Simulation summary

Q: What does r²SCAN and r²SCAN+rVV10 give for Ba2Cu2S3 in C2/m, No. 12?
A: The electronic permittivity is 6.09, the ionic permittivity is 4.86, the refractive index is 2.47, the birefringence is 0.380, the reflectance below the gap is 0.179 and the electronic polarisability is 26.7 Å³ per formula unit.

Q: What does hybrid DFT (HSE06) give for Ba3SrNb2O9 in P63/mmc, No. 194?
A: The electronic permittivity is 3.64, the refractive index is 1.91, the birefringence is 0.095, the reflectance below the gap is 0.097 and the electronic polarisability is 27.8 Å³ per formula unit.

Q: What does DFT (r2SCAN) give for Na2TeO3 in P21/c, No. 14?
A: The electronic permittivity is 3.31, the ionic permittivity is 4.56, the refractive index is 1.82, the birefringence is 0.121, the reflectance below the gap is 0.084 and the electronic polarisability is 8.96 Å³ per formula unit.

Q: What does r²SCAN and r²SCAN+rVV10 give for InOBr in Pmmn, No. 59?
A: The electronic permittivity is 3.85, the ionic permittivity is 3.86, the refractive index is 1.96, the birefringence is 0.206, the reflectance below the gap is 0.106 and the electronic polarisability is 7.41 Å³ per formula unit.